vacuum-separated ZrO2 (001) slab containing 3 cation planes and constructed from the non-centrosymmetric orthorhombic structure (space group Pca2_1), polar axis c, with 1 × (OH⁻ added on the positive face and H⁺ added on the negative face) per 27 Å² cell by HSE06 on r2SCAN+rVV10 geometries (remark: not checked against measurements; sensitive to the arrangement of H; the k-mesh can miss a band edge) => ionisation energy (polarization's positive face) 6.91 eV, ionisation energy (polarization's negative face) 7.18 eV, electron affinity (polarization's positive face) 2.26 eV, electron affinity (polarization's negative face) 2.53 eV, calculated band gap (counting any surface states) 4.66 eV
the reaction CH2OH* → HCHO* + H* on Ru(0001) by harmonic transition-state theory on RPBE//rev-vdW-DF2 => log10 of the forward rate constant in s⁻¹ (200 °C) 7.3, log10 of the forward rate constant in s⁻¹ (300 °C) 8.4, log10 of the forward rate constant in s⁻¹ (400 °C) 9.1, log10 of the backward rate constant in s⁻¹ (300 °C, per site at unit coverages) 4.0
InGaZnO4 quenched into the amorphous state at 270 K ps⁻¹, O atom (neighbours Zn at 1.95 Å (which has 4 O), Zn at 1.97 Å (4 O), In at 2.21 Å (4 O), In at 2.49 Å (5 O); 3.15 Å from the defect) at an O vacancy (charge +1; the missing O was bonded to 1 In and 2 Zn; nearest metals Zn at 1.7 Å, In at 1.9 Å, Zn at 2.3 Å, In at 3.3 Å and Zn at 3.3 Å) by LAK on r2SCAN geometries (remark: not checked against measurements; a learned potential made the glass; it may ionize in a larger cell; this form is never the stable one in HSE06) => isotropic ¹⁷O hyperfine coupling -82.0 MHz, principal ¹⁷O hyperfine value (smallest in size) -67.0 MHz, principal ¹⁷O hyperfine value (middle in size) -68.0 MHz, principal ¹⁷O hyperfine value (largest in size) -112 MHz
polar orthorhombic (Pca21) HfO2, (101) film at -1% biaxial strain, single domain, axis 1 the long one and 3 along the polarization as counted from fluorite by r2SCAN+rVV10 => clamped-ion piezoelectric constant e33 0.63 C/m², internal-strain part of the piezoelectric constant e33 -2.13 C/m², clamped-ion elastic constant C33 462 GPa
amorphous Al2O3 with 7.2×10¹⁴ OH/cm², reaction O-[C4H12NSi]* + AlMe2(OiPr) → O-AlMe(OiPr)* + [C4H12NSi]Me (AlMe2(OiPr) = isopropoxodimethylaluminium) at a full inhibitor layer of bis(dimethylamino)dimethylsilane (bound by SiMe2(NMe2)2 + H* → SiC4H12N* + C2H7N; 1.8 per nm²), less one molecule per cell,, 1.11 nm² cell, gas at 10 Pa by transition-state theory on optB88-vdW//r2SCAN+rVV10 (remark: not checked against measurements; from a constrained structure, not a true saddle; one patch of a glass that a learned potential made; other bonds change too; the slab has a lower form; with estimated vibrations) => log10 of the net rate per site in s⁻¹, ignoring competing reactions (150 °C) -8.2, log10 of the net rate per site in s⁻¹, ignoring competing reactions (250 °C) -4.1, log10 of the net rate per site in s⁻¹, ignoring competing reactions (350 °C) -1.4
insertion BCl3(g) + SiCl2(g) → BCl2SiCl3(g) by transition-state theory with Eckart tunneling on ωB97M-V//ωB97X-D3(BJ) (remark: this method missed its lab check on rates; may be far slower at low pressure) => log10 of the rate constant in cm³ molecule⁻¹ s⁻¹ (100 °C, high-pressure limit) -15.2, log10 of the rate constant in cm³ molecule⁻¹ s⁻¹ (200 °C, high-pressure limit) -15.0, log10 of the rate constant in cm³ molecule⁻¹ s⁻¹ (300 °C, high-pressure limit) -14.9, log10 of the rate constant in cm³ molecule⁻¹ s⁻¹ (400 °C, high-pressure limit) -14.7
borophosphosilicate glass (BPSG) with 3 B and 2 P atoms per 14 Si atoms (Si28B6P4O75 cell), reaction Si-O + H2 → Si-H + H-O of one molecule with one Si-O bond, at one 1.61 Å bond picked for a low transition state, with the attacked Si bonded to 4 O, and the leaving O to 2 Si at an angle of 149° to the bond by PBE0-D3(BJ) on r2SCAN+rVV10 geometries (remark: not checked against measurements; the glass is a bond-switching model) => energy of the molecule beside the bond before it reacts (relative to the free gas and the empty glass) 0.11 eV
5 Au atoms clustered on an α-cristobalite SiO2(101) surface having 4.9 single surface hydroxyls (one OH per Si) per nm², unreacted with the surface by PBEsol (remark: the same calculation in r2SCAN+rVV10 missed its lab check) => energy of the heaped or upright form less the flat-lying form -0.05 eV
clean W(110) surface, surface W atom (bonded to 10 W, and to N of the adsorbate; 0.1 Å above the adsorbate-free surface's top heavy atom) beside intact adsorbed SiMe3(NHSiMe3), coverage 0.88 per nm² by PBEsol ΔSCF on r2SCAN+rVV10 geometries (remark: its lab check passed, but had no case like this; at best metastable, as a reacted form is lower) => core-level W 4f7/2 binding energy (from the Fermi level, calibrated to one measured line) 31.34 eV, core-level W 4f7/2 binding-energy shift (relative to the substrate's own line) -0.05 eV
the reaction Sc(CH3C(CH2)CH3)I2* → ScI2* + CH3C(CH2)CH3* on Al/Sc-terminated Al3Sc(111) by optB88-vdW//rev-vdW-DF2 (remark: this method puts whole depositions too far uphill) => reaction energy (each species adsorbed separately) 0.44 eV
Ta5As4 [I4/m, #87], r2SCAN structure by r2SCAN + SOC + Boltzmann transport with a constant mean free path (remark: not checked against measurements) => transverse orbital magnetoresistance Δρ/ρ (averaged over three axes, with field times mean free path at 100 T nm) 2.2 %, transverse orbital magnetoresistance Δρ/ρ (averaged over three axes, with field times mean free path at 1000 T nm) 56 %, longitudinal orbital magnetoresistance Δρ/ρ (averaged over three axes, with field times mean free path at 100 T nm) 1.4 %, longitudinal orbital magnetoresistance Δρ/ρ (averaged over three axes, with field times mean free path at 1000 T nm) 35 %
cubic BAs [F-43m], Mg on B's site, charge -1, no free-carrier scattering by r2SCAN + T-matrix and Boltzmann transport (remark: this method missed its lab check on dopants that give free carriers) => threshold defect concentration (lowering the lattice thermal conductivity at 300 K by 10%) 3.8e+17 cm⁻³, threshold defect concentration (lowering the lattice thermal conductivity at 300 K by 50%) 4.2e+18 cm⁻³
cubic scandia, V_O, in its lowest form at each charge by DD-r2SCAN (remark: not checked against measurements) => relaxation volume (charge 0) 0.1 Å³, slope of the formation energy with tensile biaxial strain in the (001) plane (charge 0, minimum over orientations) -8 meV/%, slope of the formation energy with tensile biaxial strain in the (001) plane (charge 0, maximum over orientations) 8 meV/%, slope of the formation energy with tensile strain under uniaxial stress along [110] (charge 0, minimum over orientations) -10 meV/%, slope of the formation energy with tensile strain under uniaxial stress along [110] (charge 0, maximum over orientations) 4 meV/%
gas-phase reaction SnCl2(SMe2) → SnCl2 + Me2S by ωB97M-V//PBE0-D3(BJ) (remark: not checked against measurements) => bond dissociation enthalpy at 298 K 81.0 kJ/mol, Gibbs energy of reaction at 298 K and 1 bar 36 kJ/mol, Gibbs energy of reaction at 500 K and 1 bar 3 kJ/mol, Gibbs energy of reaction at 700 K and 1 bar -28 kJ/mol
molybdenum [Im-3m, #229], diffusion of interstitial Ar by PBEsol + harmonic transition-state theory on rescaled r2SCAN geometries and vibrations (remark: not checked against measurements; most of the impurity would be trapped at vacancies, so a measured diffusivity would be lower) => log10 of the diffusivity in m²/s (100 °C) -9.3, log10 of the diffusivity in m²/s (400 °C) -8.3, log10 of the diffusivity in m²/s (800 °C) -7.9, activation energy of diffusion (Arrhenius slope at 400 °C) 0.16 eV, log10 of the diffusion prefactor D0 in m²/s (400 °C) -7.2
dissociative attachment (e + Al(NCO) → NCO⁻ + Al, gas phase) by PBE0-D3(BJ)//ωB97X-D3(BJ) (remark: not checked against measurements) => thermochemical threshold energy at 0 K 1.77 eV